Calculated properties

clean (001) facet of m-ZrO2, etch step ClF3(g) → ClF (near the surface, with no covalent bond to it) + 2 F (each on 2 Zr), with the surface's O-Zr and O-O formed (ClF3 breaking its Cl-F bond), surface unit cell of 1.07 nm²
functional: r2SCAN+rVV10
remark: other bonds change too; the surface is metastable, as it has a lower form
zero-point energy correction to the reaction energy, from separated reactants to product: 0.00 eV

hydroxylated rutile SnO2(110) with terminal OH at 4.7 nm⁻² and bridging OH at 4.7 nm⁻², reaction O-H* + Hf(NMe2)4 → O-Hf(NMe2)3* + HNMe2 (first ligand exchange), surface cell area 1.29 nm²
functional: r2SCAN+rVV10
remark: charge probably enters the slab's conduction band, so it's sensitive to the k-mesh and method; sensitive to the slab's thickness
zero-point vibrational energy (ZPVE) correction to the reaction energy between separated reactants and separated products: 0.01 eV

Si0.5Ge0.5(100)-(2×1) slab with every dimer atom bonded to a single Cl, etch step (*Ge)2SiCl2 + Cl(g) → (*Ge)SiCl3 + *Ge• (Cl• breaking the Si-Ge back bond, from the Si side; once the site has reacted with 1 Cl2), four-coordinate silicon site, initial bond distances 2.03 and 2.09 Å to chlorine, 2.37 and 2.43 Å to germanium, 1.22 nm² cell
functional: r2SCAN+rVV10
remark: includes the strain of a crowded layer; one random arrangement of the alloy; the path was followed in a higher electronic state; without the halogen atom's spin-orbit coupling
zero-point energy correction to the reaction energy, from separated reactants to product: 0.04 eV

α-phase Al2O3(0001) surface after hydroxylation, with an areal density of bridging OH of 15.3 nm⁻², reaction O-H* + Co(iPr-amd)2 → O-Co(iPr-amd)* + HiPr-amd (first ligand exchange; iPr-amd = N,N'-diisopropylacetamidinato), surface cell area 1.37 nm²
functional: r2SCAN+rVV10
zero-point vibrational energy (ZPVE) correction to the reaction energy between separated reactants and separated products: 0.02 eV

WO3 (amorphous), reaction W-O + HCl → W-Cl + H-O of one molecule with one W-O bond, at one 1.7 Å bond picked for a low transition state, with the attacked W bonded to 4 O, and the leaving O to 1 W
functional: r2SCAN+rVV10
remark: a learned potential made the glass; other bonds change too; its cells are open ones, with large voids; the molecule splits at another bond first; the attacked bond doesn't fully break
ΔE_ZPE for the reaction (starting from the free gas and the empty glass): 0.13 eV

five-coordinate site of ScF3(100), ligand transfer F* + Al(C2H5)3 → C2H5* + AlF(C2H5)2, which hands C2H5 to a top Sc atom (originally bonded to 5 F), surface unit cell of 1.62 nm²
functional: r2SCAN+rVV10
remark: the product has a lower form
zero-point vibrational energy correction to the overall reaction energy, separated reactants to separated products: -0.01 eV

amorphous Si2N2O surface with 1.7 NH2/nm², 3.4 OH/nm² and 3.4 NH/nm², etch step (*NH)2(*O)Si(OH) + HCl(g) → (*NH)2SiCl(OH) + *OH (HCl breaking the Si-O back bond), at the Si atom initially bonded to two O (1.62, 1.66 Å) and two N (1.70, 1.73 Å), 1.66 Å bond cleaved, 1.18 nm² surface cell
functional: r2SCAN+rVV10
remark: its edge-sharing tetrahedra may be unusually reactive; one patch of a glass that a learned potential made; one site of one small amorphous model; the surface is metastable, as it has a lower form
ZPE correction to the reaction energy (separated reactants → product): 0.09 eV

clean In0.5Ga0.5As(110) surface, etch step (*As)2(*Br)2InBr → the surface without it + InBr3(g) (InBr3 leaving; once the site has reacted with 3 Br2), surface unit cell of 1.46 nm²
functional: r2SCAN+rVV10
remark: the alloy is an ordered stand-in
ZPE correction to ΔEr to the separated products: -0.03 eV

amorphous Y2O3, reaction Y-O + HCl → Y-Cl + H-O of one molecule with one Y-O bond, at one 2.22 Å bond picked as typical, with the attacked Y bonded to 6 O, and the leaving O to 4 Y at angles of 104°, 106° and 135° to the bond
functional: r2SCAN+rVV10
remark: a learned potential made the glass; other bonds change too; the molecule falls apart with no barrier; the attacked bond doesn't fully break; counted from a lower form of the glass
ΔE_ZPE for the reaction (starting from the free gas and the empty glass): 0.16 eV

(2×1)-reconstructed Si(100) surface with each dimer atom capped by a single H, etch step (*Si)2(*SiH)SiH + Br(g) → (*Si)2(*SiH)Si• + HBr(g) (Br• taking H), 1.18 nm² supercell
functional: r2SCAN+rVV10
remark: without the halogen atom's spin-orbit coupling
zero-point contribution to ΔE_rxn from separated reactants to separated products: -0.05 eV

Ge(111), with one F on each top Ge atom, etch step (*Ge)2GeF2 + Cl(g) → (*Ge)GeClF2 + *Ge• (Cl• breaking the Ge-Ge back bond; once the site has reacted with 1 F2), 1.25 nm² cell
functional: r2SCAN+rVV10
remark: an adsorbed atom starts beneath the surface; the path was followed in a higher electronic state; without the halogen atom's spin-orbit coupling
zero-point energy correction to the reaction energy, from separated reactants to product: 0.02 eV

amorphous Si40O70 (SiOₓ, x = 1.75), reaction Si-Si + NH3 → Si-NH2 + H-Si of one molecule with one Si-Si bond, for one 2.31 Å bond taken as typical, between an attacked Si with 3 O and 1 Si nearest neighbours and a leaving Si with 3 O and 1 Si at 104°, 112° and 113° to the bond
functional: r2SCAN+rVV10
remark: the glass is a bond-switching model
ΔE_ZPE for the reaction (starting from the free gas and the empty glass): 0.07 eV

HfSiO4 (amorphous), reaction Si-O + CH3OH → Si-OCH3 + H-O of one molecule with one Si-O bond, at a representative 1.63 Å Si–O bond, attacked Si coordinated by 4 O, leaving O by 1 Si and 1 Hf, Si–O–Hf angle 137°
functional: r2SCAN+rVV10
remark: a learned potential made the glass; other bonds change too; the attacked bond doesn't fully break
ΔE_ZPE for the reaction (starting from the free gas and the empty glass): 0.14 eV

(-111) surface of β-ZrF4, ligand transfer F* + HCOOH → HCOO* + HF, which hands HCOO to a top Zr atom (originally bonded to 6 F), surface unit cell of 1.80 nm²
functional: r2SCAN+rVV10
remark: the product has a lower form
zero-point vibrational energy correction to the overall reaction energy, separated reactants to separated products: -0.09 eV

amorphous SiO2 with 4.1 OH per nm², reaction O-H* + O-Cu(acac)* → (O)2Cu* + Hacac (later ligand exchange; following O-H* + Cu(acac)2 → O-Cu(acac)* + Hacac; the grafted Cu is bonded to one O and one OH of the surface), 1.45 nm² cell
functional: r2SCAN+rVV10
remark: may be largely strain; one patch of a glass that a learned potential made
ZPE correction to the reaction energy, with separated products as the final state: 0.00 eV

sp²-bonded amorphous BN, reaction B-N + HBr → B-Br + H-N of one molecule with one B-N bond, one bond chosen for a low-lying TS, d(B–N) = 1.45 Å, ∠B–N–B = 112° and 115° from this bond, 3 N on the attacked B, 3 B on the leaving N
functional: r2SCAN+rVV10
remark: the glass is a bond-switching model; the molecule splits at another bond first; the attacked bond doesn't fully break
ΔE_ZPE for the reaction (starting from the free gas and the empty glass): 0.18 eV

clean MgO(100) surface, ligand transfer O* + SOF2 → O-SOF* + F*, which hands F to a top Mg atom (originally bonded to 5 O), surface unit cell of 1.41 nm²
functional: r2SCAN+rVV10
remark: a halogen has also taken the site of a surface O; its electronic state is in doubt; other bonds change too
zero-point energy correction to the reaction energy, from separated reactants to product: -0.01 eV

amorphous AlN, reaction Al-N + H2S → Al-SH + H-N of one molecule with one Al-N bond, at one 1.9 Å bond picked as typical, with the attacked Al bonded to 4 N, and the leaving N to 4 Al at angles of 112°, 116° and 121° to the bond
functional: r2SCAN+rVV10
remark: a learned potential made the glass; other bonds change too; the molecule falls apart with no barrier; the attacked bond doesn't fully break
ΔE_ZPE for the reaction (starting from the free gas and the empty glass): 0.21 eV

Si-rich hydrogenated amorphous silicon nitride (a-SiN:H, 13 at.% H, Si52N56H16 supercell), reaction Si-Si + HCl → Si-Cl + H-Si of one molecule with one Si-Si bond, for one 2.28 Å bond taken as typical, between an attacked Si with 2 N and 2 Si nearest neighbours and a leaving Si with 2 N and 2 Si at 86°, 102° and 119° to the bond
functional: r2SCAN+rVV10
remark: the glass is a bond-switching model; other bonds change too; the attacked bond doesn't fully break
ΔE_ZPE for the reaction (starting from the free gas and the empty glass): 0.08 eV

amorphous In2O3, reaction In-O + HCl → In-Cl + H-O of one molecule with one In-O bond, at one 2.21 Å bond picked for a low transition state, with the attacked In bonded to 5 O, and the leaving O to 4 In at angles of 91°, 97° and 155° to the bond
functional: r2SCAN+rVV10
remark: a learned potential made the glass; other bonds change too; the molecule falls apart with no barrier; includes a lasting rearrangement of the glass
ΔE_ZPE for the reaction (starting from the free gas and the empty glass): 0.18 eV

GaN(10-10) with all top-layer Ga and N atoms singly terminated by NH2 and H, respectively, etch step *Ga + *NH2 + HF(g) + HF(g) → *Ga-F + HF(g) + NH3(g) (HF turning NH2 into NH3, with a second HF as the proton's relay), 0.99 nm² supercell
functional: r2SCAN+rVV10
zero-point contribution to ΔE_rxn from separated reactants to separated products: 0.02 eV

pristine Ta(110) surface, reaction WCl4* → WCl3* + Cl* (further dissociation; following WCl5 → WCl4* + Cl*; the grafted W is bonded to four Ta of the surface), surface cell area 1.23 nm²
functional: r2SCAN+rVV10
remark: other bonds change too; the starting surface has a lower form
zero-point energy correction to the reaction energy: 0.01 eV

amorphous Na2Si2O5, reaction Na-O + HF → Na-F + H-O of one molecule with one Na-O bond, at one 2.24 Å bond picked as typical, with the attacked Na bonded to 5 O, and the leaving O to 1 Si and 4 Na at angles of 96°, 99°, 101° and 170° to the bond
functional: r2SCAN+rVV10
remark: a learned potential made the glass; other bonds change too; the molecule falls apart with no barrier; the attacked bond doesn't fully break
ΔE_ZPE for the reaction (starting from the free gas and the empty glass): 0.09 eV

fivefold-coordinated site on the α-AlF3 (01-12) surface, ligand transfer F* + SiCl3(CH3) → Cl* + SiFCl2(CH3), which hands Cl to a top Al atom (originally bonded to 5 F), surface unit cell of 1.92 nm²
functional: r2SCAN+rVV10
remark: the ligand ends on another atom
zero-point vibrational energy correction to the overall reaction energy, separated reactants to separated products: 0.00 eV

amorphous Si3N4 with 4.3 NH2 and 4.3 NH per nm², etch step (*N)2SiF2 + HF(g) → (*N)SiF3 + *NH (HF breaking the Si-N back bond; once the site has reacted with 1 HF), at the Si that starts bonded to F at 1.59, F at 1.60, N at 1.72 and N at 1.73 Å, whose 1.72 Å bond breaks, 1.16 nm² cell
functional: r2SCAN+rVV10
remark: its edge-sharing tetrahedra may be unusually reactive; one patch of a glass that a learned potential made; one site of one small amorphous model; the surface is metastable, as it has a lower form
ZPE correction to the reaction energy (separated reactants → product): 0.11 eV

(0001)-oriented Ru surface carrying 25% of a monolayer of O in hcp hollows with 2×2 ordering, reaction TiCl4 → TiCl3* + Cl* (dissociative adsorption), surface cell area 1.01 nm²
functional: r2SCAN+rVV10
remark: the product has a lower form
zero-point energy correction to the reaction energy from the separated reactants to the product: 0.02 eV

bare (11-20)-oriented 4H-SiC, etch step CCl4(g) → CCl3 (on 1 Si) + Cl (on 1 Si), where the CCl3 is held only through its Cl, with no bond from its C to the surface (CCl4 breaking its C-Cl bond), surface unit cell of 1.07 nm²
functional: r2SCAN+rVV10
remark: a far lower form of the product probably exists
zero-point energy correction to the reaction energy, from separated reactants to product: 0.00 eV

pristine Al(111) surface, reaction O2 → O* + O* (dissociative adsorption), surface cell area 1.10 nm²
functional: r2SCAN+rVV10
zero-point energy correction to the reaction energy from the separated reactants to the product: 0.08 eV

CaMgSi2O6 (amorphous), reaction Mg-O + HF → Mg-F + H-O of one molecule with one Mg-O bond, attack at Mg in 4-fold O coordination, leaving O attached to 1 Si and 1 Mg with a bond angle of 141°, at one 1.9 Å bond selected for a low-energy TS
functional: r2SCAN+rVV10
remark: a learned potential made the glass; other bonds change too; the molecule falls apart with no barrier; the attacked bond doesn't fully break
ΔE_ZPE for the reaction (starting from the free gas and the empty glass): 0.11 eV